DFT results

amorphous InGaZnO_x (In/Ga/Zn molar ratio 1/3/2), nearest metal to an H on metal at an O vacancy holding one H (charge -1; with two electrons trapped on metals) by r²SCAN ΔSCF (remark: not checked against measurements; a learned potential made the glass; some sites may ionize in a larger cell; some sites include a lasting rearrangement of the glass; most sites are probably less stable than at charge +1) → intersite spread in the chemical shift of the Ga 2p photoelectron binding energy (1σ, restricted to the 15 sites where that atom is Ga) 0.20 eV
first activated complex in the rupture of the Si–N linkage of Si(OH)$_{3}$-N(CH$_{3}$)SiH$_{3}$ (cluster representing SiCN) by H2O with the participation of H$_{3}$PO$_{4}$ in the aqueous phase, 3 further explicit waters, etchant at 1 mol/L, associative path; at this point: Si-O forms by B3LYP-D4/C-PCM → distance between the central Si and the leaving N 1.879 Å, unsigned wavenumber of the imaginary mode 138 1/cm, length of the forming Si–O bond 2.317 Å, ∠(forming bond, bond to LG) 176 degrees
Re on Ta's site in amorphous Ru37Ta37N26, mean over sites by RPBE on r²SCAN geometries (remark: not checked against measurements; a learned potential made the glass; only 2 sites gave a value) → E$_{sub}$ with μ_Re and μ_Ta set to the bulk elements 1.94 eV
a-InGaZnO$_{4}$ cooled at a rate of 3 × 10¹² K/s, O atom (bonded to 2 Ga and 1 Zn; 3.33 Å from the defect) at interstitial H (charge +1; as a hydroxyl; nearest metals Ga at 2.4 Å, Zn at 2.5 Å, In at 2.6 Å, In at 3.1 Å and Zn at 3.1 Å) by r²SCAN (remark: such values missed their lab check; a learned potential made the glass) → ¹⁷O quadrupole coupling constant (C_Q) 5.02 MHz, quadrupolar asymmetry 0.67